First-principles data

the aqueous equilibrium [Fe(CN)5(H2O)]²⁻ + CN⁻ ⇌ [Fe(CN)6]³⁻ + H2O, ligand, in any protonation state: cyanide
functional: PBE0-D3(BJ)/SMD//B3LYP-D4 with 12 explicit outer waters
remark: the same calculation in ωB97M-V/SMD missed its lab check; the method's mean absolute error on like measurements is 2.2 log units
log₁₀ K_bind (25 °C): 9.0

the aqueous equilibrium [Fe(H3SiO4)(H2O)5]²⁺ + H3SiO4⁻ ⇌ [Fe(H3SiO4)2(H2O)4]⁺ + H2O, ligand, in any protonation state: silicate
functional: PBE0-D3(BJ)/SMD//B3LYP-D4 with no outer waters
remark: the same calculation in ωB97M-V/SMD missed its lab check; the method's mean absolute error on like measurements is 8.8 log units
log₁₀ K_bind (25 °C): 17.8

the aqueous equilibrium [Al(H2O)6]³⁺ + C6H5O⁻ ⇌ [Al(C6H5O)(H2O)5]²⁺ + H2O, ligand, in any protonation state: phenolate
functional: ωB97M-V/C-PCM//B3LYP-D4 with no outer waters
remark: the same calculation in ωB97M-V/SMD missed its lab check
log₁₀ K_bind (25 °C): 23.9

[Cu(H2O)6]²⁺ + C2H3N ⇌ [Cu(C2H3N)(H2O)5]²⁺ + H2O in water, ligand, in any protonation state: acetonitrile
functional: ωB97M-V/SMD//B3LYP-D4 with no outer waters
remark: this method missed its lab check; the method's mean absolute error on like measurements is 8.1 log units
log₁₀ K_bind (25 °C): 0.1
standard reaction Gibbs energy at 25 °C: -0.4 kJ mol⁻¹

formation of [MoF(H2O)5]²⁺ from [Mo(H2O)6]³⁺ and F⁻ in aqueous solution with release of H2O
functional: ωB97M-V/SMD//B3LYP-D4 with no outer waters
remark: this method missed its lab check; the method's mean absolute error on like measurements is 8.1 log units
log₁₀ K_bind (25 °C): 22.0
standard reaction Gibbs energy at 25 °C: -125.5 kJ mol⁻¹

complex formation step Cu(CN)(H2O)3 + CN⁻ ⇄ Cu(CN)2(H2O)2⁻ + H2O in aqueous medium, ligand, in any protonation state: cyanide
functional: ωB97M-V/SMD//B3LYP-D4 with 12 explicit outer waters
remark: this method missed its lab check; the method's mean absolute error on like measurements is 1.8 log units
log₁₀ K_bind (25 °C): 9.9
standard reaction Gibbs energy at 25 °C: -56.3 kJ mol⁻¹

solution equilibrium [Al(H2O)6]^3+ + C5HF6O2^- <=> [Al(C5HF6O2)(H2O)4]^2+ + 2 H2O with water as the solvent, ligand, in any protonation state: hexafluoroacetylacetonate
functional: r²SCAN-D4/SMD//B3LYP-D4 with no outer waters
remark: the same calculation in ωB97M-V/SMD missed its lab check; the method's mean absolute error on like measurements is 8.8 log units
log₁₀ K_bind (25 °C): 9.4

aqueous-phase ligand exchange [Co(H2O)6]²⁺ + H2PO4⁻ → [Co(H2PO4)(H2O)5]⁺ + H2O, ligand, in any protonation state: phosphate
functional: r²SCAN-D4/SMD//B3LYP-D4 with no outer waters
remark: the same calculation in ωB97M-V/SMD missed its lab check; the method's mean absolute error on like measurements is 8.8 log units
log₁₀ K_bind (25 °C): 5.4

solution-phase binding step F⁻ + [VF4(H2O)2]⁻ ⇄ [VF5(H2O)]²⁻ + H2O (solvent: water)
functional: ωB97M-V/SMD//B3LYP-D4 with 12 explicit outer waters
remark: this method missed its lab check; the method's mean absolute error on like measurements is 1.8 log units
log₁₀ K_bind (25 °C): 1.3
standard reaction Gibbs energy at 25 °C: -7.7 kJ mol⁻¹

aqueous-phase ligand exchange [Fe(NO3)(H2O)5]²⁺ + NO3⁻ → [Fe(NO3)2(H2O)4]⁺ + H2O, ligand, in any protonation state: nitrate
functional: ωB97M-V/SMD//B3LYP-D4 with no outer waters
remark: this method missed its lab check; the method's mean absolute error on like measurements is 8.1 log units
log₁₀ K_bind (25 °C): 1.8
standard reaction Gibbs energy at 25 °C: -10.1 kJ mol⁻¹

complex formation equilibrium [Bi(H2O)8]³⁺ + C2H7NO ⇄ [Bi(C2H8NO)(OH)(H2O)5]³⁺ + 2 H2O in aqueous medium, ligand, in any protonation state: ethanolamine
functional: DLPNO-CCSD(T)/CBS//B3LYP-D4 plus ωB97M-V/SMD solvation with no outer waters
remark: the same calculation in ωB97M-V/SMD missed its lab check; the method's mean absolute error on like measurements is 9.5 log units
log₁₀ K_bind (25 °C): 8.4

the aqueous equilibrium [Ce(H2O)9]⁴⁺ + C2H6O7P2²⁻ ⇌ [Ce(C2H6O7P2)(H2O)7]²⁺ + 2 H2O, ligand, in any protonation state: 1-hydroxyethane-1,1-diphosphonate
functional: r²SCAN-D4/SMD//B3LYP-D4 with no outer waters
remark: the same calculation in ωB97M-V/SMD missed its lab check; the method's mean absolute error on like measurements is 8.8 log units
log₁₀ K_bind (25 °C): 29.2

ligand-exchange equilibrium [Pb(H2O)6]²⁺ + C6H5N3 ⇌ [Pb(C6H5N3)(H2O)4]²⁺ + 2 H2O in water, ligand, in any protonation state: benzotriazole
functional: PBE0-D3(BJ)/SMD//B3LYP-D4 with 12 explicit outer waters
remark: the same calculation in ωB97M-V/SMD missed its lab check; the method's mean absolute error on like measurements is 2.2 log units
log₁₀ K_bind (25 °C): 0.6

solution-phase binding step Cl⁻ + [SbCl4(H2O)]⁻ ⇄ [SbCl5]²⁻ + H2O (solvent: water)
functional: DLPNO-CCSD(T)/CBS//B3LYP-D4 plus ωB97M-V/SMD solvation with no outer waters
remark: the same calculation in ωB97M-V/SMD missed its lab check; the method's mean absolute error on like measurements is 9.5 log units
log₁₀ K_bind (25 °C): 3.8

aqueous 1:1 reaction of [Al(H2O)6]³⁺ with the C2H6O7P2²⁻ anion yielding [Al(C2H6O7P2)(H2O)5]⁺ plus H2O, ligand, in any protonation state: 1-hydroxyethane-1,1-diphosphonate
functional: ωB97M-V/C-PCM//B3LYP-D4 with no outer waters
remark: the same calculation in ωB97M-V/SMD missed its lab check
log₁₀ K_bind (25 °C): 32.6

inner-sphere complexation of [YF(H2O)7]²⁺ with F⁻ in water to give [YF2(H2O)6]⁺ and H2O
functional: PBE0-D3(BJ)/SMD//B3LYP-D4 with no outer waters
remark: the same calculation in ωB97M-V/SMD missed its lab check; the method's mean absolute error on like measurements is 8.8 log units
log₁₀ K_bind (25 °C): 15.5

aqueous 1:1 reaction of [In(H2O)6]³⁺ with the HPO4²⁻ anion yielding [In(HPO4)(H2O)5]⁺ plus H2O, ligand, in any protonation state: phosphate
functional: r²SCAN-D4/SMD//B3LYP-D4 with 12 explicit outer waters
remark: the same calculation in ωB97M-V/SMD missed its lab check; the method's mean absolute error on like measurements is 1.9 log units
log₁₀ K_bind (25 °C): 7.3

displacement of 3 H2O from aqueous [Ga(H2O)6]³⁺ by one C3H5NO2S²⁻ ion to form [Ga(C3H5NO2S)(H2O)3]⁺, ligand, in any protonation state: L-cysteinate
functional: r²SCAN-D4/SMD//B3LYP-D4 with no outer waters
remark: the same calculation in ωB97M-V/SMD missed its lab check; the method's mean absolute error on like measurements is 8.8 log units
log₁₀ K_bind (25 °C): 41.2

formation of [HfF2(H2O)6]²⁺ from [HfF(H2O)7]³⁺ and F⁻ in aqueous solution with release of H2O
functional: ωB97M-V/SMD//B3LYP-D4 with no outer waters
remark: this method missed its lab check; the method's mean absolute error on like measurements is 8.1 log units
log₁₀ K_bind (25 °C): 27.0
standard reaction Gibbs energy at 25 °C: -154.4 kJ mol⁻¹

displacement of H2O from [In(NH3)2(H2O)4]³⁺ by NH3 to form [In(NH3)3(H2O)3]³⁺ in aqueous solution
functional: ωB97M-V/SMD//B3LYP-D4 with 12 explicit outer waters plus a DLPNO-CCSD(T) correction found without them
remark: the same calculation in ωB97M-V/SMD missed its lab check; the method's mean absolute error on like measurements is 2.3 log units
log₁₀ K_bind (25 °C): 4.2

displacement of H2O from [Ru(C2H3N3)(H2O)5]³⁺ by C2H3N3 to form [Ru(C2H3N3)2(H2O)4]³⁺ in aqueous solution, ligand, in any protonation state: 1,2,4-triazole
functional: ωB97M-V/C-PCM//B3LYP-D4 with no outer waters
remark: the same calculation in ωB97M-V/SMD missed its lab check
log₁₀ K_bind (25 °C): 12.3

displacement of H2O from [Ga(NH3)5(H2O)]³⁺ by NH3 to form [Ga(NH3)6]³⁺ in aqueous solution
functional: ωB97M-V/C-PCM//B3LYP-D4 with no outer waters
remark: the same calculation in ωB97M-V/SMD missed its lab check
log₁₀ K_bind (25 °C): 4.3

aqueous-phase ligand exchange [Al(C6H4O2)(H2O)4]⁺ + C6H4O2²⁻ → [Al(C6H4O2)2(H2O)2]⁻ + 2 H2O, ligand, in any protonation state: catecholate
functional: r²SCAN-D4/SMD//B3LYP-D4 with 12 explicit outer waters
remark: the same calculation in ωB97M-V/SMD missed its lab check; the method's mean absolute error on like measurements is 1.9 log units
log₁₀ K_bind (25 °C): 13.7

aqueous-phase ligand exchange [Ru(C6H4O2)(H2O)4]⁺ + C6H4O2²⁻ → [Ru(C6H4O2)2(H2O)2]⁻ + 2 H2O, ligand, in any protonation state: catecholate
functional: ωB97M-V/C-PCM//B3LYP-D4 with no outer waters
remark: the same calculation in ωB97M-V/SMD missed its lab check
log₁₀ K_bind (25 °C): 42.7

conversion of [SnCl2(H2O)2] to [SnCl3]⁻ in water by uptake of one Cl⁻ ion and loss of 2 H2O
functional: PBE0-D3(BJ)/SMD//B3LYP-D4 with 12 explicit outer waters
remark: the same calculation in ωB97M-V/SMD missed its lab check; the method's mean absolute error on like measurements is 2.2 log units
log₁₀ K_bind (25 °C): 2.9

the aqueous equilibrium [Zn(C2H4NO2)(H2O)4]⁺ + C2H4NO2⁻ ⇌ [Zn(C2H4NO2)2(H2O)2] + 2 H2O, ligand, in any protonation state: glycinate
functional: ωB97M-V/C-PCM//B3LYP-D4 with no outer waters
remark: the same calculation in ωB97M-V/SMD missed its lab check
log₁₀ K_bind (25 °C): 14.3

displacement of H2O from [In(H2O)6]³⁺ by C2H6O2 to form [In(C2H6O2)(H2O)5]³⁺ in aqueous solution, ligand, in any protonation state: ethylene glycol
functional: ωB97M-V/SMD//B3LYP-D4 with no outer waters
remark: this method missed its lab check; the method's mean absolute error on like measurements is 8.1 log units
log₁₀ K_bind (25 °C): -0.5
standard reaction Gibbs energy at 25 °C: 2.7 kJ mol⁻¹

displacement of 2 H2O from [Mn(H2O)6]²⁺(aq) by C2H3O2⁻(aq) to form [Mn(C2H3O2)(H2O)4]⁺(aq), ligand, in any protonation state: acetate
functional: PBE0-D3(BJ)/SMD//B3LYP-D4 with 12 explicit outer waters
remark: the same calculation in ωB97M-V/SMD missed its lab check; the method's mean absolute error on like measurements is 2.2 log units; a structure keeps a stray imaginary mode
log₁₀ K_bind (25 °C): 2.0

the aqueous equilibrium [Ni(H2O)6]²⁺ + C2H6O2 ⇌ [Ni(C2H6O2)(H2O)4]²⁺ + 2 H2O, ligand, in any protonation state: ethylene glycol
functional: ωB97M-V/C-PCM//B3LYP-D4 with no outer waters
remark: the same calculation in ωB97M-V/SMD missed its lab check
log₁₀ K_bind (25 °C): 1.2

[Cu(H2O)6]²⁺ + C3H3NS ⇌ [Cu(C3H3NS)(H2O)5]²⁺ + H2O in water, ligand, in any protonation state: thiazole
functional: PBE0-D3(BJ)/SMD//B3LYP-D4 with 12 explicit outer waters
remark: the same calculation in ωB97M-V/SMD missed its lab check; the method's mean absolute error on like measurements is 2.2 log units
log₁₀ K_bind (25 °C): 3.4

the aqueous equilibrium [Ca(H2O)9]²⁺ + NH3 ⇌ [Ca(NH3)(H2O)7]²⁺ + 2 H2O
functional: LC-ωPBE-D3(BJ)/SMD//B3LYP-D4 with no outer waters
remark: the same calculation in ωB97M-V/SMD missed its lab check; the method's mean absolute error on like measurements is 8.8 log units
log₁₀ K_bind (25 °C): 5.5

aqueous-phase ligand exchange [Mn(H2O)6]²⁺ + H2PO4⁻ → [Mn(H2PO4)(H2O)5]⁺ + H2O, ligand, in any protonation state: phosphate
functional: ωB97M-V/C-PCM//B3LYP-D4 with no outer waters
remark: the same calculation in ωB97M-V/SMD missed its lab check
log₁₀ K_bind (25 °C): 9.5